Crystal	Case	Method	Remark	Result
aqueous cleavage of the Si-Si bond of SiH2(OH)-SiH2BH3⁻ (a cluster model of boron-doped silicon) by water	extra explicit H2O: 3, medium: pure water, mechanism: direct with no adduct	PBE0-D3(BJ)/SMD//B3LYP-D4	this method missed its lab check	largest free energy barrier at 25 °C measured from the reactants or any preceding minimum 166.1 kJ mol⁻¹; log10 of the Eyring rate constant per bond (s⁻¹) in pure water at 25 °C -16.3
aqueous cleavage of the Si-F bond of Si(OSiH3)3-F (a cluster model of fluorinated SiO2) by HO2⁻ (keeping its O-O bond)	explicit solvation by 3 further H2O, 1 mol dm⁻³ etchant, by an associative mechanism	r²SCAN-D4/SMD//B3LYP-D4	this method missed its lab check	largest free energy barrier at 25 °C measured from the reactants or any preceding minimum 30.8 kJ mol⁻¹; log₁₀(k_TST/s⁻¹) per bond (25 °C, [etchant] = 1 M) 7.4
Si–O bond cleavage in Si(OH)3-OSiH3 (a cluster model of SiO2) by HF in aqueous solution	explicit solvation by 6 further H2O, 1 mol dm⁻³ etchant, by an associative mechanism	r²SCAN-D4/SMD//B3LYP-D4	this method missed its lab check	largest free energy barrier at 25 °C measured from the reactants or any preceding minimum 47.7 kJ mol⁻¹; log₁₀(k_TST/s⁻¹) per bond (25 °C, [etchant] = 1 M) 4.4
Al–O bond cleavage in the aluminum silicate cluster model Al(OH)2(H2O)–OSi(OH)3 by aqueous H2O2 with the reagent's O–O bond left intact	3 additional explicit water molecules, 1 M etchant, pathway in which the metal first binds the incoming group	ωB97M-V/SMD//B3LYP-D4	this method missed its lab check; the metal has fewer neighbors than in many solids, so may react far more easily than its film; the metal may hold too few waters; ωB97M-V's barriers on metals are below measured ones; forms with a further bridge, which can be much lower, were left out	largest free energy barrier at 25 °C measured from the reactants or any preceding minimum 57.4 kJ mol⁻¹; log₁₀(k_TST/s⁻¹) per bond (25 °C, [etchant] = 1 M) 2.7
reaction of H2O2 with ZrF3–OZr(OH)3 (model compound for ZrO2) in water that cleaves the Zr–O linkage but not the reagent's O–O bond	3 additional explicit water molecules, 1 M etchant, pathway in which the metal first binds the incoming group	ωB97M-V/C-PCM//B3LYP-D4	this method missed its lab check; the metal has fewer neighbors than in many solids, so may react far more easily than its film; the metal may hold too few waters; ωB97M-V's barriers on metals are below measured ones; forms with a further bridge, which can be much lower, were left out	largest free energy barrier at 25 °C measured from the reactants or any preceding minimum 57.7 kJ mol⁻¹; log₁₀(k_TST/s⁻¹) per bond (25 °C, [etchant] = 1 M) 2.7
aqueous oxidation of the Si-Si bond of SiH2(OH)-Si(SiH3)2GeH3 (a cluster model of SiGe) by peracetic acid	stepwise oxidation mechanism, 3 additional explicit waters, etchant concentration 1 mol/L	ωB97M-V/SMD//B3LYP-D4	this method missed its lab check	largest free energy barrier at 25 °C measured from the reactants or any preceding minimum 79.4 kJ mol⁻¹; log₁₀(k_TST/s⁻¹) per bond (25 °C, [etchant] = 1 M) -1.1; log10 of the bimolecular Eyring rate constant per bond (L mol⁻¹ s⁻¹, 25 °C, dilute limit) -1.1
aqueous-phase Si–F cleavage through H3PO4 attack on a Si(SiH3)3–F cluster representing silicon after halogen etching	explicit solvation by 3 further H2O, 1 mol dm⁻³ etchant, by an associative mechanism	r²SCAN-D4/SMD//B3LYP-D4	this method missed its lab check	largest free energy barrier at 25 °C measured from the reactants or any preceding minimum 64.2 kJ mol⁻¹; log₁₀(k_TST/s⁻¹) per bond (25 °C, [etchant] = 1 M) 1.6
B–F hydrolysis of [B(OH)2F-F]⁻ (aq, HF-assisted)	dissociative route in 1 M etchant with 3 extra explicit solvent waters	ωB97M-V/C-PCM//B3LYP-D4	this method missed its lab check	largest free energy barrier at 25 °C measured from the reactants or any preceding minimum 62.0 kJ mol⁻¹; log₁₀(k_TST/s⁻¹) per bond (25 °C, [etchant] = 1 M) 1.9
F⁻-induced Si–C bond scission in Si(CH3)3–CH3 (low-k SiCOH cluster model) in aqueous solution	direct reaction in 1 M etchant without forming an adduct, 3 extra explicit solvent waters	ωB97M-V/C-PCM//B3LYP-D4	this method missed its lab check; B3LYP-D4 and ωB97M-V disagree, so the saddle may be misplaced	largest free energy barrier at 25 °C measured from the reactants or any preceding minimum 193.9 kJ mol⁻¹; log₁₀(k_TST/s⁻¹) per bond (25 °C, [etchant] = 1 M) -21.2
the aqueous cleavage of the Si-O bond of SiF3-OSiH3 (a cluster model of SiO2) by HO2⁻ (keeping its O-O bond)	3 further explicit waters, etchant at 1 mol/L, an alternative to the lowest path found, associative path	PBE0-D3(BJ)/SMD//B3LYP-D4	this method missed its lab check; rough, as a constrained structure stands in for a saddle	largest free energy barrier at 25 °C measured from the reactants or any preceding minimum 62.2 kJ mol⁻¹
aqueous-phase, H2PO4⁻-mediated Si–N hydrolysis of the SiN_x cluster model Si(NH2)3-NH2	extra explicit waters: 3, etchant: 1 M, mechanism: associative, path: alternative to the lowest found	ωB97M-V/C-PCM//B3LYP-D4	this method missed its lab check; ωB97M-V's Si-N barriers are far below those from measured etch rates	largest free energy barrier at 25 °C measured from the reactants or any preceding minimum 45.0 kJ mol⁻¹
reaction of H2O2 with Zr(OH)3–OZr(OH)3 (model compound for ZrO2) in water that cleaves the Zr–O linkage but not the reagent's O–O bond	3 additional explicit waters, etchant concentration 1 mol L⁻¹, via initial coordination of the entering ligand to the metal, not the lowest route located	ωB97M-V/SMD//B3LYP-D4	this method missed its lab check; the metal has fewer neighbors than in many solids, so may react far more easily than its film; the metal may hold too few waters; ωB97M-V's barriers on metals are below measured ones; forms with a further bridge, which can be much lower, were left out	largest free energy barrier at 25 °C measured from the reactants or any preceding minimum 72.2 kJ mol⁻¹
aqueous-phase hydrolysis of the Si-O linkage by H3O⁺ in the Si(OH)F2-OSi(OH)3 cluster representing SiO2	explicit solvation by 3 further H2O, 1 mol dm⁻³ etchant, by an associative mechanism	ωB97M-V/C-PCM//B3LYP-D4	this method missed its lab check; probably too high, as the hydronium must stay beside the bond	largest free energy barrier at 25 °C measured from the reactants or any preceding minimum 82.7 kJ mol⁻¹; log₁₀(k_TST/s⁻¹) per bond (25 °C, [etchant] = 1 M) -1.7
aqueous oxidation of the Si-Si bond of Si(OSiH3)(SiH3)2-SiH3 (a cluster model of silicon under its native oxide) by H2O2	stepwise oxidation mechanism, 3 additional explicit waters, etchant concentration 1 mol/L	ωB97M-V/C-PCM//B3LYP-D4	this method missed its lab check	largest free energy barrier at 25 °C measured from the reactants or any preceding minimum 120.8 kJ mol⁻¹; log₁₀(k_TST/s⁻¹) per bond (25 °C, [etchant] = 1 M) -8.4
OH⁻-mediated Hf–O bond scission in the HfO2 model cluster Hf(OH)3-OHf(OH)3 in water	1 further explicit water, etchant at 1 mol/L, hydrolysis	r²SCAN-D4/SMD//B3LYP-D4	this method missed its lab check; the metal has fewer neighbors than in many solids, so may react far more easily than its film; the metal may hold too few waters; with so few waters the separated reactants lie too high, so the etchant seems too reactive; ωB97M-V's barriers on metals are below measured ones; forms with a further bridge, which can be much lower, were left out	largest free energy barrier at 25 °C measured from the reactants or any preceding minimum 51.5 kJ mol⁻¹; log₁₀(k_TST/s⁻¹) per bond (25 °C, [etchant] = 1 M) 3.8
aqueous cleavage of the Ga-O bond of Ga(OH)2(H2O)-OSn(OH)3 (a cluster model of an oxide of In, Ga, Zn or Sn, such as IGZO or ITO) by OH⁻	3 additional explicit water molecules, 1 M etchant, hydrolysis	LC-ωPBE-D3(BJ)/SMD//B3LYP-D4	this method missed its lab check; the metal has fewer neighbors than in many solids, so may react far more easily than its film; the metal may hold too few waters; ωB97M-V's barriers on metals are below measured ones; forms with a further bridge, which can be much lower, were left out	largest free energy barrier at 25 °C measured from the reactants or any preceding minimum 23.8 kJ mol⁻¹; log₁₀(k_TST/s⁻¹) per bond (25 °C, [etchant] = 1 M) 8.6
Si–Cl bond cleavage in SiCl(OH)2-Cl by OH⁻ in aqueous solution	direct reaction in 1 M etchant without forming an adduct, 3 extra explicit solvent waters	r²SCAN-D4/SMD//B3LYP-D4	this method missed its lab check	largest free energy barrier at 25 °C measured from the reactants or any preceding minimum 53.1 kJ mol⁻¹; log₁₀(k_TST/s⁻¹) per bond (25 °C, [etchant] = 1 M) 3.5
Si–O bond cleavage in Si(OSiH3)3-OSiH3 (a cluster model of SiO2) by H3PO4 in aqueous solution	explicit solvation by 3 further H2O, 1 mol dm⁻³ etchant, by an associative mechanism	r²SCAN-D4/SMD//B3LYP-D4	this method missed its lab check	largest free energy barrier at 25 °C measured from the reactants or any preceding minimum 76.7 kJ mol⁻¹; log₁₀(k_TST/s⁻¹) per bond (25 °C, [etchant] = 1 M) -0.6
Si–O bond cleavage in Si(OH)3-OSiF3 (a cluster model of SiO2) by HF in aqueous solution	explicit solvation by 3 further H2O, 1 mol dm⁻³ etchant, by an associative mechanism	r²SCAN-D4/SMD//B3LYP-D4	this method missed its lab check	largest free energy barrier at 25 °C measured from the reactants or any preceding minimum 35.6 kJ mol⁻¹; log₁₀(k_TST/s⁻¹) per bond (25 °C, [etchant] = 1 M) 6.6
aqueous cleavage of the B-N bond of B(NH2)(OH)-NHB(NH2)2 (a cluster model of boron nitride) by OH⁻	explicit solvation by 3 further H2O, 1 mol dm⁻³ etchant, by an associative mechanism	ωB97M-V/SMD//B3LYP-D4	this method missed its lab check	largest free energy barrier at 25 °C measured from the reactants or any preceding minimum 82.4 kJ mol⁻¹; log₁₀(k_TST/s⁻¹) per bond (25 °C, [etchant] = 1 M) -1.6; log10 of the bimolecular Eyring rate constant per bond (L mol⁻¹ s⁻¹, 25 °C, dilute limit) -1.6
aqueous oxidation of the Si-H bond of Si(OH)-H on an edge of a ten-atom cage cut from silicon and capped with H, as on a (100) face (a cluster model of silicon) by peracetic acid	3 additional explicit water molecules, 1 M etchant, single-step oxidation, alternative to the lowest pathway found	r²SCAN-D4/SMD//B3LYP-D4	this method missed its lab check	largest free energy barrier at 25 °C measured from the reactants or any preceding minimum 61.6 kJ mol⁻¹
aqueous-phase Si–Cl cleavage through H3PO4 attack on a Si(SiH3)3–Cl cluster representing silicon after halogen etching	explicit solvation by 3 further H2O, 1 mol dm⁻³ etchant, by an associative mechanism	ωB97M-V/SMD//B3LYP-D4	this method missed its lab check; rough, as its top isn't a saddle	largest free energy barrier at 25 °C measured from the reactants or any preceding minimum 69.9 kJ mol⁻¹; log₁₀(k_TST/s⁻¹) per bond (25 °C, [etchant] = 1 M) 0.6; log10 of the bimolecular Eyring rate constant per bond (L mol⁻¹ s⁻¹, 25 °C, dilute limit) 0.6
Ge–Cl bond cleavage in Ge(OH)3-Cl by OH⁻ in aqueous solution	extra explicit waters: 3, etchant: 1 M, mechanism: associative, path: alternative to the lowest found	LC-ωPBE-D3(BJ)/SMD//B3LYP-D4	this method missed its lab check	largest free energy barrier at 25 °C measured from the reactants or any preceding minimum 38.6 kJ mol⁻¹
aqueous cleavage of the Si-O bond of SiF3-OSO2OH (a cluster model of SiO2 in sulfuric acid) by water	model with 3 extra explicit waters, reacting associatively in pure water	PBE0-D3(BJ)/SMD//B3LYP-D4	this method missed its lab check	largest free energy barrier at 25 °C measured from the reactants or any preceding minimum 17.0 kJ mol⁻¹; log10 of the Eyring rate constant per bond (s⁻¹) in pure water at 25 °C 9.8
the aqueous cleavage of the Si-O bond of Si(OH)2-O in the ring Si(OH)2O(SiH2O)2 (a cluster model of strained SiO2) by OH⁻	3 further explicit waters, etchant at 1 mol/L, an alternative to the lowest path found, associative path	LC-ωPBE-D3(BJ)/SMD//B3LYP-D4	this method missed its lab check	largest free energy barrier at 25 °C measured from the reactants or any preceding minimum 68.5 kJ mol⁻¹
silicon nitride wet-etch step in which aqueous HF with acetic acid breaks the Si-N bond of the model cluster Si(NH2)2F-NHSiH3	3 extra explicit H2O, [preassociated etchant] = 1 M, associative mechanism	ωB97M-V/C-PCM//B3LYP-D4	this method missed its lab check; probably overstates the barrier, as another protonated group would leave first; ωB97M-V's Si-N barriers are far below those from measured etch rates	Gibbs energy of activation at 25 °C taken as the largest increase from the reactants or any preceding minimum on or off the reaction path 46.3 kJ mol⁻¹; decadic logarithm of the Eyring–Polanyi rate per bond in s⁻¹ at 25 °C with the pre-formed etchant complex at 1 mol dm⁻³ 4.7
solution-phase oxidation by HO2⁻ of the Ge–Si linkage in Ge(OH)2F–SiH3 (a cluster mimicking SiGe, with water as solvent)	stepwise oxidation mechanism, 3 additional explicit waters, etchant concentration 1 mol/L	r²SCAN-D4/SMD//B3LYP-D4	this method missed its lab check; ωB97M-V's barriers for Ge and SiGe are far above those from measured etch rates	largest free energy barrier at 25 °C measured from the reactants or any preceding minimum 42.3 kJ mol⁻¹; log₁₀(k_TST/s⁻¹) per bond (25 °C, [etchant] = 1 M) 5.4
B–F bond rupture in [B(OH)F2-F]⁻ on reaction with OH⁻ under aqueous conditions	dissociative route in 1 M etchant with 3 extra explicit solvent waters	DLPNO-CCSD(T)/CBS//B3LYP-D4 plus ωB97M-V/SMD solvation	this method missed its lab check; continuum solvation is poor at so high a charge	largest free energy barrier at 25 °C measured from the reactants or any preceding minimum 91.3 kJ mol⁻¹; log₁₀(k_TST/s⁻¹) per bond (25 °C, [etchant] = 1 M) -3.2
aqueous-phase Si–Br bond cleavage by H2O in a SiH2(SiH3)–Br cluster representing silicon after halogen etching	model with 3 extra explicit waters, reacting associatively in pure water	r²SCAN-D4/SMD//B3LYP-D4	this method missed its lab check; rough, as its top isn't a saddle	largest free energy barrier at 25 °C measured from the reactants or any preceding minimum 24.1 kJ mol⁻¹; log10 of the Eyring rate constant per bond (s⁻¹) in pure water at 25 °C 8.6
the aqueous cleavage of the Si-O bond of Si(OH)3-OB(OH)2 (a cluster model of borosilicate glass) by OH⁻	3 further explicit waters, etchant at 1 mol/L, associative path	r²SCAN-D4/SMD//B3LYP-D4	this method missed its lab check	largest free energy barrier at 25 °C measured from the reactants or any preceding minimum 57.0 kJ mol⁻¹; log₁₀(k_TST/s⁻¹) per bond (25 °C, [etchant] = 1 M) 2.8
aqueous cleavage of the Si-O bond of SiF2-O in the ring SiF2O(SiH2O)3 (a cluster model of SiO2) by water	model with 3 extra explicit waters, reacting associatively in pure water	LC-ωPBE-D3(BJ)/SMD//B3LYP-D4	this method missed its lab check	largest free energy barrier at 25 °C measured from the reactants or any preceding minimum 43.6 kJ mol⁻¹; log10 of the Eyring rate constant per bond (s⁻¹) in pure water at 25 °C 5.1
F⁻-mediated splitting of SiH2(OH)-GeH3 (SiGe model cluster) at its Si–Ge bond under aqueous conditions	explicit solvation by 3 further H2O, 1 mol dm⁻³ etchant, by an associative mechanism	PBE0-D3(BJ)/SMD//B3LYP-D4	this method missed its lab check; rough, as its top isn't a saddle; ωB97M-V's barriers for Ge and SiGe are far above those from measured etch rates	largest free energy barrier at 25 °C measured from the reactants or any preceding minimum 47.6 kJ mol⁻¹; log₁₀(k_TST/s⁻¹) per bond (25 °C, [etchant] = 1 M) 4.5